Formula & System & Method & Remark & Result \\
\hline
pristine TiN(100) after an uptake of 8.4 Cl atoms nm⁻² & recoil ejection of Cl from the surface, 3.678 eV Cl recoil perpendicular to and away from the surface, outermost site, 1 Cl–Ti surface bond, cell area 0.71 nm², 0 K, one run & r²SCAN molecular dynamics & - & chlorine height increase Δh at 13.73 fs 0.58 Å; chlorine height increase Δh at 26.57 fs 1.02 Å; chlorine height increase Δh at 46.21 fs 1.54 Å; chlorine height increase Δh at 71.48 fs 2.04 Å \\
Si(100)-(2×1):H surface (one H per dimer atom) after substitution of Cl for H at 0.8 sites/nm² & recoil ejection of Cl from the surface, 5.013 eV Cl recoil perpendicular to and away from the surface, outermost site, 1 Cl–Si surface bond, cell area 1.18 nm², 0 K, one run & r²SCAN molecular dynamics & - & chlorine height increase Δh at 10.17 fs 0.51 Å; chlorine height increase Δh at 22.44 fs 1.04 Å; chlorine height increase Δh at 35.64 fs 1.51 Å; chlorine height increase Δh at 53.24 fs 2.01 Å; chlorine height increase Δh at 77.44 fs 2.54 Å \\
initially bare Cu(110), then modified (added Cl: 2.8 per nm²) & recoil ejection of Cl from the surface, kick along the outward normal to the Cl atom, which has 2 Cl-Cu bonds to the surface and is outermost, 0.72 nm² cell at 0 K, one trajectory after a recoil of 4.061 eV & r²SCAN molecular dynamics & - & chlorine height increase Δh at 13 fs 0.59 Å; chlorine height increase Δh at 24.46 fs 1.03 Å; chlorine height increase Δh at 41.22 fs 1.56 Å; chlorine height increase Δh at 62.52 fs 2.09 Å; chlorine height increase Δh at 84.13 fs 2.52 Å; chlorine height increase Δh at 115.39 fs 3.05 Å \\
initially bare monoclinic HfO2(-111), then modified (O replaced by 2 Cl: 0.8 per nm²) & recoil ejection of Cl from the surface, Cl atom 0.20 Å below the topmost atom, with 2 Cl-Hf bonds to the surface, 6.731 eV recoil along the outward surface normal, 1.31 nm² cell, 0 K, single trajectory & r²SCAN molecular dynamics & the fragment may still share charge with the slab where its flight was stopped & chlorine height increase Δh at 8.86 fs 0.53 Å; chlorine height increase Δh at 18.65 fs 1.06 Å; chlorine height increase Δh at 27.64 fs 1.51 Å; chlorine height increase Δh at 39.58 fs 2.04 Å; chlorine height increase Δh at 52.81 fs 2.57 Å; chlorine height increase Δh at 64.81 fs 3.01 Å \\
clean Ru(0001) + 1.3 Cl/nm² & recoil ejection of Cl from the surface, 4.048 eV Cl recoil perpendicular to and away from the surface, outermost site, 3 Cl–Ru surface bonds, cell area 0.76 nm², 0 K, one run & r²SCAN molecular dynamics & - & chlorine height increase Δh at 12.99 fs 0.59 Å; chlorine height increase Δh at 24.35 fs 1.03 Å; chlorine height increase Δh at 40.87 fs 1.56 Å; chlorine height increase Δh at 62 fs 2.09 Å; chlorine height increase Δh at 83.69 fs 2.52 Å \\
clean W(110) + 7.1 Cl/nm² & recoil ejection of Cl from the surface, 4.3 eV Cl recoil perpendicular to and away from the surface, outermost site, 3 Cl–W surface bonds, cell area 0.85 nm², 0 K, one run & r²SCAN molecular dynamics & the fragment may still share charge with the slab where its flight was stopped & chlorine height increase Δh at 10.65 fs 0.50 Å; chlorine height increase Δh at 23.43 fs 1.03 Å; chlorine height increase Δh at 38.42 fs 1.57 Å; chlorine height increase Δh at 53.03 fs 2.01 Å; chlorine height increase Δh at 73.34 fs 2.54 Å; chlorine height increase Δh at 96.33 fs 3.07 Å \\